Fe-doped polar orthorhombic ZrO2 (Pca2₁) with Fe on 18.8% of cation sites and charge-compensating vacancies on 4.69% of O sites, zero stress, one Zr26Fe6O61 special quasirandom structure (SQS) | r2SCAN+rVV10 | volume per cation site: 33.38 Å³ | mean polar displacement of the anions from their fluorite sites: 0.246 Å | net spin moment of the cell (from a start with parallel spins): 30 μB
Yb-doped tetragonal (P42/nmc) HfO2 with Yb on 6.25% of cation sites and compensating vacancies on 1.56% of O sites, zero stress, one Hf30Yb2O63 special quasirandom structure (SQS) | r2SCAN+rVV10 | volume per cation site: 33.01 Å³
layered hexagonal (held flat) Al0.67Sc0.33N with Hf on 12.5% of the cation sites and compensating vacancies on 4.17% of the cation sites, stress-free, one quasi-random Al24Sc16Hf6N48 cell | r2SCAN+rVV10 | volume per cation site: 23.05 Å³ | c/a ratio: 1.251
HfO2 (Pca2₁), (101) epitaxial film, in-plane biaxial strain -3% | r2SCAN+rVV10 | volume per cation site: 31.99 Å³ | mean polar displacement of the anions from their fluorite sites: 0.305 Å | mean in-plane stress (positive if tensile): -13.6 GPa
tetragonal (P42/nmc) Hf0.5Zr0.5O2 with Mg on 6.25% of the cation sites and compensating vacancies on 3.12% of the O sites, clamped to the polar phase's (001) plane at -2% biaxial strain, in its own lowest orientation, one quasi-random Hf15Zr15Mg2O62 cell | r2SCAN+rVV10 (remark: the tetragonal cell is distorted, and is tetragonal only on average) | volume per cation site: 32.71 Å³ | mean in-plane stress (positive if tensile): -4.0 GPa
layered hexagonal (held flat) GaN with Yb on 33.3% of the cation sites, stress-free, one quasi-random Ga32Yb16N48 cell | r2SCAN+rVV10 | volume per cation site: 25.20 Å³ | c/a ratio: 1.340
antipolar orthorhombic (Pbca) HfO2 doped with 6.25 cat.% Sm, charge-compensated by oxygen vacancies on 1.56% of the O sites, zero stress, one Hf30Sm2O63 special quasirandom structure (SQS) | r2SCAN+rVV10 | volume per cation site: 33.48 Å³
Ba-doped polar orthorhombic ZrO2 (Pca2₁) with Ba on 3.12% of cation sites and charge-compensating vacancies on 1.56% of O sites, coherent with the (001) plane of the polar phase at -3% biaxial strain, in its own most stable orientation, one SQS supercell (Zr31BaO63) | r2SCAN+rVV10 | volume per cation site: 33.69 Å³ | mean in-plane stress (positive if tensile): -4.4 GPa
polar orthorhombic (Pca21) Hf0.5Zr0.5O2 with La on 6.25% of the cation sites and compensating vacancies on 1.56% of the O sites, (111) film at +1% biaxial strain, one quasi-random Hf15Zr15La2O63 cell, uniform polarization reversal with oxygen crossing the cation planes, through Pbcm | r2SCAN+rVV10 | volume per cation site (at the transition state): 34.02 Å³ | calculated band gap (at the transition state): 4.05 eV
Gd-doped polar orthorhombic ZrO2 (Pca2₁) with Gd on 6.25% of cation sites and charge-compensating vacancies on 1.56% of O sites, zero stress, one Zr30Gd2O63 special quasirandom structure (SQS) | r2SCAN+rVV10 | volume per cation site: 34.39 Å³ | mean polar displacement of the anions from their fluorite sites: 0.261 Å
wurtzite AlN with Sc on 50% of the cation sites, with the dopants filling whole columns along c, stress-free, Al24Sc24N48 cell | r2SCAN+rVV10 | volume per cation site: 24.01 Å³ | c/a ratio: 1.454 | mean internal parameter u: 0.4128
Gd-doped polar orthorhombic Hf0.5Zr0.5O2 (Pca2₁) with Gd on 6.25% of cation sites and charge-compensating vacancies on 1.56% of O sites, (111) epitaxial film, biaxial strain of +3%, alloy modelled by one Hf15Zr15Gd2O63 SQS, spatially uniform switching by oxygen transit through the metal planes, via Pbcm | r2SCAN+rVV10 (remark: 4f levels left out) | volume per cation site (at the transition state): 34.55 Å³ | calculated band gap (at the transition state): 3.96 eV
AlN (wurtzite), Nd content 25% of cation sites, stress-free, one Al36Nd12N48 SQS, most favourable unconstrained ferroelectric reversal path identified in a cell of 48 f.u. | r2SCAN+rVV10 (remark: 4f levels left out) | volume per cation site (at the transition state): 25.10 Å³ | c/a ratio (at the transition state): 1.581 | calculated band gap (at the transition state): 2.68 eV
HfO2:(Ta,N) in the polar Pca2₁ phase, 3.12% cation-site Ta and 1.56% anion-site N, zero pressure, single Hf31TaO63N SQS realization, uniform (no nucleation or domain walls) switching through the tetragonal phase | r2SCAN+rVV10 | volume per cation site (at the transition state): 33.12 Å³ | calculated band gap (at the transition state): 4.30 eV
polar orthorhombic (Pca21) HfO2 with Ba on 3.12% of the cation sites and compensating vacancies on 1.56% of the O sites, (001) film at 0% biaxial strain, one quasi-random Hf31BaO63 cell, lowest unconstrained path found for polarization reversal in 32 formula units | r2SCAN+rVV10 | volume per cation site (at the transition state): 33.45 Å³ | calculated band gap (at the transition state): 4.47 eV
wurtzite GaN doped with Ca on 6.25% of cation sites and charge-compensated by vacancies on 2.08% of the N sites, 0 GPa, one Ga45Ca3N47 quasirandom supercell, spatially uniform +P to −P switching through P6_3/mmc | r2SCAN+rVV10 | volume per cation site (at the transition state): 22.60 Å³ | c/a ratio (at the transition state): 1.379 | calculated band gap (at the transition state): 0.94 eV
P21/c monoclinic phase of HfO2 with Y dopants on 6.25% of cation sites and Ta co-dopants on 6.25%, coherent with the (001) plane of the polar phase at +2% biaxial strain, in its own most stable orientation, one SQS supercell (Hf28Y2Ta2O64) | r2SCAN+rVV10 | volume per cation site: 34.64 Å³ | mean in-plane stress (positive if tensile): -0.1 GPa
charge-compensated Sb-doped Hf0.5Zr0.5O2, space group Pbcn (No. 60), 12.5% cation-site doping, 3.12% of O sites vacant, zero stress, one Hf14Zr14Sb4O62 special quasirandom structure (SQS) | r2SCAN+rVV10 | volume per cation site: 36.81 Å³
polar o-Hf0.5Zr0.5O2 co-doped on the cation sublattice with Gd (3.12%) and Ta (3.12%), σ = 0, one Hf15Zr15GdTaO64 SQS supercell, coherent polarization reversal with polar/spacer layer exchange | r2SCAN+rVV10 (remark: another path to the same state is lower; 4f levels left out) | volume per cation site (at the transition state): 35.92 Å³ | calculated band gap (at the transition state): 4.63 eV
Y,Si-codoped polar orthorhombic (Pca2_1) ZrO2 with Y on 12.5% and Si on 6.25% of the cation sites and compensating vacancies on 3.12% of the O sites, stress-free, one Zr26Y4Si2O62 SQS, most favourable unconstrained ferroelectric reversal path identified in a cell of 32 f.u. | r2SCAN+rVV10 | volume per cation site (at the transition state): 33.94 Å³ | calculated band gap (at the transition state): 3.80 eV
polar orthorhombic (Pca21) ZrO2 with Al on 3.12% of the cation sites, Gd on 3.12% of the cation sites and compensating vacancies on 1.56% of the O sites, stress-free, one quasi-random Zr30AlGdO63 cell, uniform polarization reversal through the tetragonal structure | r2SCAN+rVV10 (remark: 4f levels left out) | volume per cation site (at the transition state): 34.11 Å³ | calculated band gap (at the transition state): 4.30 eV
polar orthorhombic (Pca21) ZrO2 with Y on 6.25% of the cation sites, Ge on 3.12% of the cation sites and compensating vacancies on 1.56% of the O sites, stress-free, one quasi-random Zr29Y2GeO63 cell, lowest unconstrained path found for polarization reversal in 32 formula units | r2SCAN+rVV10 | volume per cation site (at the transition state): 34.28 Å³ | calculated band gap (at the transition state): 4.14 eV
polar orthorhombic (Pca21) ZrO2 with N on 3.12% of the anion sites and compensating vacancies on 1.56% of the O sites, (111) film, ε_biaxial = +2%, Zr32O61N2 per cell | r2SCAN+rVV10 | volume per cation site: 34.75 Å³ | mean polar displacement of the anions from their fluorite sites: 0.251 Å | mean in-plane stress (positive if tensile): 6.2 GPa
antipolar orthorhombic (Pbca) HfO2 doped with 3.12 cat.% Mg, charge-compensated by oxygen vacancies on 1.56% of the O sites, coherent with the (001) plane of the polar phase at -3% biaxial strain, in its own most stable orientation, one SQS supercell (Hf31MgO63) | r2SCAN+rVV10 | volume per cation site: 32.41 Å³ | mean in-plane stress (positive if tensile): -4.5 GPa